PBEsol predicts that Sc6PtSe2 in P-62m has an elastic modulus C$_{33}$ of 125.6 GPa, an elastic modulus C$_{44}$ of 61.80 GPa, a polycrystalline Poisson's ratio ν (Hill average) of 0.309, a polycrystalline longitudinal sound velocity of 4.857 km/s, a transverse sound velocity v$_t$ of the polycrystalline aggregate of 2.555 km/s and a Θ$_D$ (elastic) of 315.9 K. r²SCAN predicts that substitutional N on the O site (N$_{\mathrm{O}}$) (site 8 of 9) in aluminum oxide in Pm (substituted fraction x = 1/18) has an a of 7.252 angstrom, a length of lattice vector b of 3.057 angstrom, a lattice parameter c of 7.616 angstrom, a mean distance between the dopant and its 3 nearest neighbours of 1.877 angstrom and a change in cell volume per atom of 1.540 %. r2SCAN+rVV10 gives substitutional Ru on the Zn site (Ru$_{\mathrm{Zn}}$) in zinc telluride (substituted fraction x = 1/16) a net spin magnetic moment per cell of 2 Bohr magnetons and a largest single-site spin moment (m$_{max}$) of 1.466 Bohr magnetons. HSE06 predicts that substitutional Ti on the vanadium site (Ti$_{\mathrm{V}}$) (site 1 of 2) in CaZrV$_2$O$_8$ (calcium zirconium vanadium oxide) in I$\bar{4}$m2 (substituted fraction x = 1/6) has a calculated largest energy gap near the Fermi level of 3.703 eV, a calculated energy separation between the highest filled and lowest empty states of 0.000 eV, a net spin magnetic moment per cell of 1 Bohr magnetons and a largest single-site spin moment (m$_{max}$) of 0.178 Bohr magnetons. LDA gives substitutional Ti on the vanadium site (Ti$_{\mathrm{V}}$) (site 1 of 3) in V$_3$GaO$_8$ (vanadium gallium oxide) in Cm (with 11.1% titanium) a net spin magnetic moment per cell of 4.935 Bohr magnetons and a largest single-site spin moment (m$_{max}$) of 0.902 Bohr magnetons. SCAN+rVV10 gives the (11$\bar{2}$0) face of Al$_4$PAs$_3$ in P3m1 (film 7.9 angstroms in thickness) a VBM depth below vacuum of 5.86 eV. PBEsol gives the (100) face of Pt-Pd-Ni compound Pt$_2$PdNi$_6$ in P4$_2$/mnm (film 11.5 angstroms in thickness) an E$_{surf}$ of 2.58 J/m^2. PBEsol gives the (100) face of Pt-Ni-Ga compound PtNi$_2$Ga in I$\bar{4}$m2 (film 7.5 angstroms in thickness) an E$_{surf}$ of 2.14 J/m^2. PBEsol gives Nb$_3$Si$_2$ (niobium silicide) in P4/mbm a DOS within ~0.4 eV of E$_F$ of 0.590 states/eV per atom. r²SCAN predicts that the (100) face of ScBiO$_3$ (scandium bismuth oxide) in P2$_1$/c (film 13.0 angstroms in thickness) has an EA of 2.64 eV. r2SCAN+SOC predicts that the (100) face of Pt-Cu compound Pt$_3$Cu$_4$ in I4/mmm (film 6.8 angstroms in thickness) (remark: doubtful: it includes the strain energy of another functional's geometry) has an E$_{surf}$ of 1.91 J/m^2. PBEsol gives Y4Zn3Sn in R-3m a minimum optical phonon frequency ω$_{min}$ at the Γ point (imaginary modes negative) of 76.44 cm-1. r²SCAN predicts that a neutral Li interstitial in CdZn4Se4Te in Cm (30-atom cell) has a calculated largest energy gap near the Fermi level of 0.521 eV and a calculated energy separation between the highest filled and lowest empty states of 0.000 eV. PBEsol predicts that substitutional P on the N site (P$_{\mathrm{N}}$) in La$_6$Sn$_2$NO in Fm$\bar{3}$m (substituted fraction x = 1/4) has a DOS within ~0.4 eV of E$_F$ of 0.778 states/eV per atom. HSE06 gives substitutional Sc on the Bi site (Sc$_{\mathrm{Bi}}$) in rhombohedral bismuth(III) telluride (substituted fraction x = 1/14) (remark: doubtful: it includes the strain energy of another functional's geometry) a ΔE$_{sub}$ of -2.94 eV. r²SCAN gives the (100) face of MoNi$_2$Si$_2$ (molybdenum nickel silicide) in P4/mbm (film 6.7 angstroms in thickness) a mean nearest-neighbour distance of 2.354 angstrom, a film thickness (nucleus to nucleus) of 5.423 angstrom and a minimum nearest-neighbour distance of 2.256 angstrom. AM05 gives a slab cut parallel to the (0001) plane of Li$_2$NiO$_2$ (lithium nickel oxide) (≈10-Å-thick layer) a magnetization M of 0.40 μB per atom. LDA predicts that substitutional Au on the Ir site (Au$_{\mathrm{Ir}}$) in Zr-Ir-Zn compound ZrIr$_2$Zn in Fm$\bar{3}$m (substituted fraction x = 1/16) has a DOS within ~0.4 eV of E$_F$ of 0.372 states/eV per atom. HSE03 gives the neutral C self-interstitial (C$_{\mathrm{i}}$) in HfTa$_2$C$_2$ (hafnium tantalum carbide) in Immm (calculated in a cell of 35 atoms) a DOS within ~0.4 eV of E$_F$ of 0.276 states/eV per atom. LDA gives substitutional S on the Te site (S$_{\mathrm{Te}}$) (site 1 of 5) in MgCd$_5$SeTe$_5$ in Pm (substituted fraction x = 1/10) (remark: doubtful: it includes the strain energy of another functional's geometry) a ΔE$_{sub}$ of -0.49 eV. B1WC predicts that Mg$_3$HgSe$_2$Te$_2$ in Amm2 has a calculated band-gap energy of 1.75 eV. rMS-RPBEl predicts that GeSeTe in P3m1 has a DOS within ~0.2 eV of E$_F$ of 0.540 states/eV per atom and a mean magnitude of the group velocity on the Fermi surface of 5.641 10⁵ m/s. r2SCAN+rVV10 predicts that the (11$\bar{2}$0) face of palladium monotelluride in R3m (film 5.5 angstroms in thickness) has a DOS within ~0.2 eV of E$_F$ of 0.486 states/eV per atom. HSE06 gives a neutral Al antisite on the Ge site (Al$_{\mathrm{Ge}}$) in Al$_5$Ge (aluminum germanide) in Cmmm (calculated in a cell of 36 atoms) a DOS within ~0.4 eV of E$_F$ of 0.359 states/eV per atom. PBEsol+D3(BJ) predicts that a sheet of PbCdBr2I2 in C2/m (4 layers) has an EA of 3.73 eV. BEEF-vdW predicts that a two-dimensional crystal of Sb$_3$Se$_4$ (remark: doubtful) has a DOS within ~0.4 eV of E$_F$ of 0.386 states/eV per atom. r²SCAN predicts that the Hf-Zr-Ti-Ni compound HfZrTiNi in I4/mmm has a calculated band-gap energy of 0.00 eV. RS-DDH gives substitutional Cd on the Sc site (Cd$_{\mathrm{Sc}}$) (site 2 of 4) in Sr$_3$Sc$_4$O$_9$ (strontium scandium oxide) in R3 (substituted fraction x = 1/8) a calculated largest energy gap near the Fermi level of 4.286 eV, a calculated energy separation between the highest filled and lowest empty states of 0.000 eV, a net spin magnetic moment per cell of 1 Bohr magnetons and a largest single-site spin moment (m$_{max}$) of 0.180 Bohr magnetons. HSE03 predicts that the (110) face of Co-Ni-Sn compound CoNi$_2$Sn$_4$ in C2/m (film 11.3 angstroms in thickness) has a DOS within ~0.2 eV of E$_F$ of 0.436 states/eV per atom. r²SCAN predicts that Hf$_3$Zr$_3$CN$_3$ in P1 has a DOS within ~0.4 eV of E$_F$ of 0.502 states/eV per atom. PBEsol+DMFT predicts that substitutional As on the Se site (As$_{\mathrm{Se}}$) (next to 4 In) in CaMnIn$_4$Se$_8$ (calcium manganese indium selenide) in R3m (substituted fraction x = 1/16) has a largest long-lived d-shell local moment in the paramagnetic state of 4.397 Bohr magnetons and a maximum instantaneous local moment of a d shell of 4.455 Bohr magnetons. HSE06+D3(BJ) predicts that digallium pentatelluride in C2/m has an E$_f$ of -0.27 eV/atom.